DFT results

wurtz-stannite Cu₂CdSiSe₄, uniaxial strain ∥ [100]: +1%
functional: PET-OMat-S (machine-learned potential)
remark: without LO-TO splitting
highest optical phonon frequency at Γ: 390 cm^-1

Au₂HgPbTe₄ in I4̄2m, no. 121, lattice fixed to that of Au₂HgGeTe₄
functional: r²SCAN
remark: without LO-TO splitting
highest optical phonon frequency at Γ: 161 cm^-1

In₅N₄P in R3m, no. 160, 10 GPa
functional: GGA-PBEsol
remark: without LO-TO splitting
highest optical phonon frequency at Γ: 607 cm^-1

BaMgAlSn₂ in I4̄m2, no. 119
functional: GGA-PBEsol
remark: without LO-TO splitting
highest optical phonon frequency at Γ: 238 cm^-1

SbO₂At in Cmcm, no. 63, -1% isotropic strain within the (001) plane
functional: r2SCAN+D3(BJ)
remark: without LO-TO splitting
highest optical phonon frequency at Γ: 752 cm^-1

YInSe2 in R3m
functional: GGA-PBEsol
remark: doubtful: it relaxed to a cell whose proportions differ from the given one's by over 8%; without LO-TO splitting
highest optical phonon frequency at Γ: 197 cm^-1

Sr₃CaCu₂ in P4/mmm, no. 123
functional: HSE
remark: without LO-TO splitting
highest optical phonon frequency at Γ: 125 cm^-1

TaNi in P4/mmm
functional: r²SCAN
remark: without LO-TO splitting
highest optical phonon frequency at Γ: 226 cm^-1

Ti₂TaCu in P4/mmm, no. 123
functional: PET-OMat-S (machine-learned potential)
remark: without LO-TO splitting
highest optical phonon frequency at Γ: 236 cm^-1

TaRuNiZn in F4̄3m, no. 216
functional: GGA-PBEsol
remark: without LO-TO splitting
highest optical phonon frequency at Γ: 212 cm^-1

Ti₃Cu₄ in I4/mmm, no. 139, +2% biaxial strain parallel to (001), zero out-of-plane strain
functional: GGA-PBEsol
remark: without LO-TO splitting
highest optical phonon frequency at Γ: 305 cm^-1

CaPbSO₆ in P312, no. 149
functional: HISS+SOC
remark: without LO-TO splitting
highest optical phonon frequency at Γ: 798 cm^-1

Mg₂HfZn₃ in P4/mmm, no. 123
functional: r²SCAN
remark: without LO-TO splitting
highest optical phonon frequency at Γ: 241 cm^-1

CaCu₄Tl in F4̄3m, no. 216
functional: MACE-MPA-0 (machine-learned potential)
remark: without LO-TO splitting
highest optical phonon frequency at Γ: 216 cm^-1

Cd3SnS2Se2 in Cmmm
functional: rev-vdW-DF2
remark: without LO-TO splitting
highest optical phonon frequency at Γ: 205 cm^-1

Ac2Lu2Te5S in Cm
functional: r²SCAN
remark: without LO-TO splitting
highest optical phonon frequency at Γ: 213 cm^-1